DFT results

crystalline InGaZnO4 (R3m) at a substitutional V doping level of 1.4×10²¹/cm³ (Ga-site fraction 11.1%), crystal with Ga and Zn in separate layers, periodic array of neutral dopants, at the undoped r2SCAN lattice, site symmetry m, no spin-orbit coupling
functional: r2SCAN
remark: not checked against measurements; another form is close in energy, and other methods may prefer it
mean energy of the second-lowest minority-spin V d level in the conduction band relative to the VBM: 5.07 eV
E_min − E_VBM of the second-lowest minority-spin V d level in the conduction band: 4.97 eV
top of the second-lowest minority-channel V d-like state in the conduction band above the VB edge: 5.25 eV
vanadium (V) d level filling, second-lowest minority-spin level in the conduction band: 0.0 %
V share of the second-lowest minority-spin V d level in the conduction band: 59 %